formula & symmetry & functional & remark & formation energy [eV/atom] \\
\hline
Zn4CdS5 & I-4m2 & HSE06 & doubtful: it includes the strain energy of another functional's geometry & -0.93 \\
Na$_{3}$TaS$_{4}$ & #121 & HSE06 & - & -1.24 \\
cubic Heusler Mn$_{3}$Ga & - & r²SCAN & not the ground state; doubtful & -0.04 \\
SrLuCuS$_{3}$ & #63 & GGA-PBEsol & - & -1.73 \\
MgLaAgIn & #216 & GGA-PBEsol & - & -0.37 \\
NbTi5C3N3 & P4mm & r²SCAN & - & -1.43 \\
CdHgZn2S4 & R3m & GGA-PBEsol & - & -0.59 \\
YScO$_{3}$ & #74 & GGA-PBEsol & - & -3.57 \\
ordered Hf$_{0.5}$Ti$_{0.5}$Ag & #99 & PBEsol+SOC & doubtful: it includes the strain energy of another functional's geometry & -0.10 \\
ZnAgGaTe$_{3}$ & #8 & HSE06 & doubtful: it includes the strain energy of another functional's geometry & -0.46 \\
Hf$_{3}$FeCo$_{2}$Pt$_{6}$ & #12 & HSE06 & doubtful & -0.96 \\
Sc$_{2}$MoB$_{6}$ & #191 & HSE06 & doubtful: it includes the strain energy of another functional's geometry & -0.85 \\
CdPbAs$_{2}$ & #115 & LDA & - & 0.07 \\
ordered PdTe$_{0.25}$Se$_{1.75}$ & #156 & GGA-PBEsol & - & -0.34 \\
CoPtBr$_{6}$ & #148 & HSE06 & - & -0.54 \\
ordered In$_{0.2}$Ga$_{0.8}$P & #44 & GAM & - & -0.29 \\
Ga4Pb & I4/m & GGA-PBEsol & - & 0.04 \\
CdCN$_{2}$ & #122 & MS2 & doubtful: it includes the strain energy of another functional's geometry & 0.20 \\
Hf$_{4}$CN$_{3}$ & #164 & r²SCAN+SOC & - & -1.63 \\
TlGaF$_{6}$ & #148 & LDA & - & -2.39 \\
Nb$_{2}$CrRu & #225 & r²SCAN & - & -0.14 \\
ordered Ge$_{0.8}$Sn$_{0.2}$ & #160 & r²SCAN+SOC & - & 0.05 \\
PtAlSi & F-43m & RPA@r²SCAN & - & -0.71 \\
ordered Ca$_{2}$SiSe$_{3.5}$S$_{0.5}$ & #6 & GGA-PBEsol & - & -1.37 \\
beta-Ti$_{3}$Au & #223 & r²SCAN & - & -0.40 \\
Na2InBiI6 & R3 & LDA & doubtful: it includes the strain energy of another functional's geometry & -1.03 \\
K2PbSeTe & P21/m & GGA-PBEsol & - & -0.80 \\
PdCu$_{2}$Al & #216 & rSCAN & doubtful: it includes the strain energy of another functional's geometry & -0.39 \\
Hf$_{3}$NbCN$_{3}$ & #156 & GGA-PBEsol & - & -1.45 \\
Ba2Y2O5 & C2/m & HSE06 & - & -3.18 \\
tetragonal scheelite BiVO$_{4}$ & - & r²SCAN & - & -2.12 \\
NiSnIn & #74 & AM05 & doubtful: it includes the strain energy of another functional's geometry & -0.08 \\